DFT results

Compound & Method & Remark & Result \\
\hline
glassy germanium-arsenic-tellurium-sulfur (24 at.% Ge, 15 at.% As, 29 at.% Te and 32 at.% S) & r2SCAN+rVV10 & a learned potential made the glass; this method failed its lab check; its conductivities tend to be low & κ$_{AF}$(600 K) 0.145 W/m-K \\
glassy Al-Mg-O (cation ratio Al:Mg = 70:30) & r2SCAN+rVV10 & a learned potential made the glass; this method failed its lab check; its conductivities tend to be low & κ$_{AF}$(100 K) 0.603 W/m-K; κ$_{AF}$(150 K) 0.949 W/m-K; κ$_{AF}$(200 K) 1.21 W/m-K; κ$_{AF}$(250 K) 1.39 W/m-K; κ$_{AF}$(400 K) 1.69 W/m-K; κ$_{AF}$(500 K) 1.78 W/m-K \\
glassy germanium-selenium (34 at.% Ge and 66 at.% Se) & r2SCAN+rVV10 & a learned potential made the glass; this method failed its lab check; its conductivities tend to be low & κ$_{AF}$(100 K) 0.140 W/m-K; κ$_{AF}$(150 K) 0.151 W/m-K; κ$_{AF}$(200 K) 0.156 W/m-K; κ$_{AF}$(250 K) 0.159 W/m-K; κ$_{AF}$(400 K) 0.162 W/m-K; κ$_{AF}$(500 K) 0.163 W/m-K \\
glassy Hf-Y-Al-Zr-O (cation ratio Hf:Y:Al:Zr = 48:26:20:6) & r2SCAN+rVV10 & a learned potential made the glass; this method failed its lab check; its conductivities tend to be low & κ$_{AF}$(600 K) 1.03 W/m-K \\
glassy (Zn$_{0.76}$Mg$_{0.24}$)O & r2SCAN+rVV10 & a learned potential made the glass; this method failed its lab check; its conductivities tend to be low & κ$_{AF}$(600 K) 0.892 W/m-K \\
glassy Zn-Sn-Mg-O (cation ratio Zn:Sn:Mg = 58:31:11) & r2SCAN+rVV10 & a learned potential made the glass; this method failed its lab check; its conductivities tend to be low & κ$_{AF}$(100 K) 0.459 W/m-K; κ$_{AF}$(150 K) 0.603 W/m-K; κ$_{AF}$(200 K) 0.702 W/m-K; κ$_{AF}$(250 K) 0.770 W/m-K; κ$_{AF}$(400 K) 0.873 W/m-K; κ$_{AF}$(500 K) 0.904 W/m-K \\
amorphous Sb32Ge13Te55 & r2SCAN+rVV10 & a learned potential made the glass; this method failed its lab check; its conductivities tend to be low & κ$_{AF}$(100 K) 0.145 W/m-K; κ$_{AF}$(150 K) 0.151 W/m-K; κ$_{AF}$(200 K) 0.154 W/m-K; κ$_{AF}$(250 K) 0.155 W/m-K; κ$_{AF}$(400 K) 0.156 W/m-K; κ$_{AF}$(500 K) 0.156 W/m-K \\
glassy arsenic-tellurium-selenium (6 at.% As, 7 at.% Te and 87 at.% Se) & r2SCAN+rVV10 & a learned potential made the glass; this method failed its lab check; its conductivities tend to be low & κ$_{AF}$(600 K) 0.128 W/m-K \\
glassy Si-Y-K-Ca-O (cation ratio Si:Y:K:Ca = 52:29:13:6) & r2SCAN+rVV10 & a learned potential made the glass; this method failed its lab check; its conductivities tend to be low & κ$_{AF}$(600 K) 0.767 W/m-K \\
glassy Ta-Ti-Bi-O (cation ratio Ta:Ti:Bi = 50:40:10) & r2SCAN+rVV10 & a learned potential made the glass; this method failed its lab check; its conductivities tend to be low & κ$_{AF}$(600 K) 0.912 W/m-K \\
glassy Si-B-P-O (cation ratio Si:B:P = 52:29:19) & r2SCAN+rVV10 & a learned potential made the glass; this method failed its lab check; its conductivities tend to be low & κ$_{AF}$(600 K) 0.946 W/m-K \\
glassy IZO (In:Zn = 55:45) & r2SCAN+rVV10 & a learned potential made the glass; this method failed its lab check; its conductivities tend to be low & κ$_{AF}$(600 K) 0.878 W/m-K \\
glassy SiTe$_9$ & r2SCAN+rVV10 & a learned potential made the glass; this method failed its lab check; its conductivities tend to be low & κ$_{AF}$(100 K) 0.119 W/m-K; κ$_{AF}$(150 K) 0.123 W/m-K; κ$_{AF}$(200 K) 0.124 W/m-K; κ$_{AF}$(250 K) 0.125 W/m-K; κ$_{AF}$(400 K) 0.126 W/m-K; κ$_{AF}$(500 K) 0.126 W/m-K \\
glassy Zr$_{14.1}$Hf$_{13.8}$Al$_{7.4}$O$_{60.1}$N$_{4.5}$ & r2SCAN+rVV10 & a learned potential made the glass; this method failed its lab check; its conductivities tend to be low & κ$_{AF}$(600 K) 1.12 W/m-K \\
glassy tin-germanium-tellurium (12 at.% Sn, 22 at.% Ge and 66 at.% Te) & r2SCAN+rVV10 & a learned potential made the glass; this method failed its lab check; its conductivities tend to be low & κ$_{AF}$(100 K) 0.141 W/m-K; κ$_{AF}$(150 K) 0.146 W/m-K; κ$_{AF}$(200 K) 0.148 W/m-K; κ$_{AF}$(250 K) 0.149 W/m-K; κ$_{AF}$(400 K) 0.150 W/m-K; κ$_{AF}$(500 K) 0.150 W/m-K \\
glassy SiC$_9$ (mass density 3.235 g cm⁻³) & r2SCAN+rVV10 & a learned potential made the glass; this method failed its lab check; its conductivities tend to be low & κ$_{AF}$(600 K) 2.68 W/m-K \\